Calculated properties

- In<sub>2</sub>Ga<sub>3</sub>Al<sub>3</sub>Sb<sub>8</sub> in P1: DFT-LDA calculated HOMO-LUMO gap 0.000 eV
- TlCrO<sub>2</sub>Cl<sub>2</sub> in Pmm2, two-dimensional (2D) nanosheet, number of layers: 1: rVV10 maximum local spin moment 2.526 μ_B
- MoIr<sub>2</sub> in Pnma, platinum replacing iridium (Pt<sub>Ir</sub>) (site 2 of 2), 1 out of 16: r2SCAN+SOC average DOS within approximately ±0.4 eV of the Fermi level 0.551 states/eV per atom
- HfNAt in Pmmn, two-dimensional (2D) nanosheet, number of layers: 1: sX-LDA CBM depth below vacuum 4.34 eV
- SnPt<sub>3</sub>S<sub>3</sub>Se<sub>5</sub> in Pm: HSE06+D3(BJ) calculated maximum bandgap in the neighbourhood of the Fermi energy 0.817 eV, calculated HOMO-LUMO gap 0.817 eV
- Al4 Fe8 U1 in C2/m, point defect Ge_Al, 1 in 8: DFT (PBEsol) (remark: doubtful) average DOS within approximately ±0.4 eV of the Fermi level 1.094 states/eV per atom, spin polarization near the Fermi level -21.05 %, total spin moment m<sub>s</sub> of the cell 21.82 μ_B, maximum local spin moment 1.758 μ_B
- HfTaC<sub>2</sub>(100) slab in P4/nmm, t<sub>film</sub> = 6.4 Å: r2SCAN meta-GGA work function φ 3.78 eV
- SrAl<sub>3</sub>Si in I4mm, antimony replacing silicon (Sb<sub>Si</sub>), 1 out of 5: MS-PBEl average DOS within approximately ±0.4 eV of the Fermi level 0.390 states/eV per atom
- Li4HF3 in Pm-3m, O substituting for F, 1 in 12: B3PW91 (remark: doubtful: the run may have ended in a false, metastable or unconverged electronic or spin state) calculated maximum bandgap in the neighbourhood of the Fermi energy 7.451 eV, maximum local spin moment 0.447 μ_B
- Ag<sub>2</sub>Al<sub>3</sub> in P-3m1: r2SCAN meta-GGA average DOS within approximately ±0.4 eV of the Fermi level 0.280 states/eV per atom
- Y3ScO6 in R-3, Zn substituting for Sc (site 1 of 2), 1 in 4: DFT (PBEsol) ΔE<sub>sub</sub> 7.37 eV
- Pb<sub>3</sub>SeTe<sub>2</sub> in P-1, neutral lead vacancy defect (Vac<sub>Pb</sub>) (next to 3 Se and 3 Te), 24 atoms per supercell: HSE06 hybrid DFT calculated maximum bandgap in the neighbourhood of the Fermi energy 0.940 eV, calculated HOMO-LUMO gap 0.000 eV
- LaScNiP<sub>2</sub>(10-10) slab in P6<sub>3</sub>mc, t<sub>film</sub> = 3.5 Å: r2SCAN meta-GGA average nearest-neighbor distance 2.403 Å, film thickness measured between the outermost atomic centers 4.474 Å, separation of the closest pair of atoms 2.234 Å
- Ag2GeTe3 in Cmc21: HSE06 hybrid DFT calculated bandgap energy 0.74 eV [expt.: Ag2GeTe3 (phase not stated): band gap = 0.25 eV (thermal gap, transport)]
- chalcopyrite CuGaSe2 in I-42d, Hf substituting for Ga, 25% Hf: HSE06 hybrid DFT (remark: doubtful: the moment doesn't fit the electron count, so bands are partly filled on this k-mesh) calculated maximum bandgap in the neighbourhood of the Fermi energy 1.224 eV, calculated HOMO-LUMO gap 0.000 eV, total spin moment m<sub>s</sub> of the cell 0.749 μ_B, maximum local spin moment 0.387 μ_B [expt.: undoped CuGaSe2 (chalcopyrite, I-42d): band gap = 1.73 eV (low temperature)]
- GeBiTe<sub>3</sub> in P2<sub>1</sub>/m: rVV10 volume per atom 32.8 Å3/atom
- Rb<sub>2</sub>CaCl<sub>2</sub>I<sub>2</sub>(100) slab in I4/mmm, t<sub>film</sub> = 10.6 Å: HSE06 hybrid DFT surface energy 0.17 J m-2
- Sr<sub>2</sub>CuZn<sub>7</sub> in C222, nickel replacing zinc (Ni<sub>Zn</sub>) (site 4 of 5), 1 out of 21: r2SCAN meta-GGA average DOS within approximately ±0.4 eV of the Fermi level 0.489 states/eV per atom
- Fe<sub>2</sub>Ir<sub>3</sub>Zn(110) slab in P4/mmm, t<sub>film</sub> = 7.6 Å: PBEsol+DMFT maximum PM-phase persistent d-shell moment 2.382 μ_B, instantaneous d-shell moment (maximum over sites) 2.697 μ_B
- Hf<sub>6</sub>NiGa<sub>2</sub> in P-62m: r2SCAN meta-GGA average DOS within approximately ±0.4 eV of the Fermi level 0.896 states/eV per atom
- NbPtGe in P-6m2, neutral platinum-on-germanium antisite (Pt<sub>Ge</sub>), 36 atoms per supercell: rev-vdW-DF2 average DOS within approximately ±0.4 eV of the Fermi level 0.648 states/eV per atom
- hexagonal MgB<sub>2</sub>, fluorine replacing boron (F<sub>B</sub>), 1 out of 48: r2SCAN meta-GGA average DOS within approximately ±0.4 eV of the Fermi level 0.169 states/eV per atom
- Mn<sub>2</sub>FeCoC<sub>4</sub> in C2: r2SCAN meta-GGA (remark: doubtful) volume per atom 10.0 Å3/atom
- YbCuBi in P6<sub>3</sub>mc: v2-sregTM (remark: doubtful) average DOS within approximately ±0.2 eV of the Fermi level 0.072 states/eV per atom